Computed values

BiInN2Ti4 (space group P-6m2, no. 187) by DFT-r2SCAN -> ωp 4.15 eV, RMS Fermi velocity 4.14 ×10⁵ m/s, electrical resistivity times electron MFP 12.6 ×10⁻¹⁶ Ω m², lowest plasma frequency ωp 2.04 eV, maximum Drude plasma frequency 4.88 eV, product of bulk resistivity and mean free path (ρ0λ) along the optimal axis 9.24 ×10⁻¹⁶ Ω m²
CoFeMnV (space group F-43m, no. 216) by DFT-r2SCAN -> unscreened plasma energy of the conduction electrons 3.88 eV, lowest bulk plasmon energy 15.31 eV, solar absorptance of an opaque sample 43 %, visible light transmittance of a 10 nm film 15 %, mean ε2 over 800–2500 nm (interband only, no Drude term) 25
Bi3CuO6 (space group P2/m, no. 10) by DFT-r2SCAN -> minimum copper–oxygen bond distance d_min 1.84 Å, minimum bismuth–oxygen bond distance d_min 2.23 Å
Ta3Nb6Mo (space group P21/m) by DFT-r2SCAN -> DOS at the Fermi level 1.16 per eV per atom